compound, functional, result
Al0.75Ga0.25N/In0.25Al0.75N on In0.25Al0.75N(10−10), HSE06 + SOC, calculated energy gap of the first layer 4.49 eV
In0.0625Ga0.9375As0.5Sb0.5/In0.0625Ga0.9375As heterojunction (substrate: In0.1875Ga0.8125As(001)), HSE06 + SOC, calculated energy gap of the first layer 0.763 eV; calculated energy gap of the second layer 1.04 eV
Al0.5625Ga0.4375N/In0.1875Ga0.8125N on GaN(0001), HSE06 + SOC, calculated energy gap of the first layer 4.22 eV
Al0.1875Ga0.8125N/In0.25Al0.6875Ga0.0625N heterojunction (substrate: Al0.1875Ga0.8125N(10−10)), HSE06 + SOC, calculated energy gap of the first layer 3.62 eV; calculated energy gap of the second layer 3.63 eV
Si/Si0.90625Sn0.09375 heterojunction (substrate: Si0.25Ge0.75(001)), HSE06 + SOC, calculated energy gap of the first layer 0.627 eV
Al0.1875Ga0.8125N/In0.25Al0.75N heterojunction (substrate: Al0.1875Ga0.8125N(10−10)), HSE06 + SOC, calculated energy gap of the first layer 3.62 eV
GaN/In0.1875Al0.8125N heterojunction (substrate: GaN(10−10)), HSE06 + SOC, calculated energy gap of the first layer 3.22 eV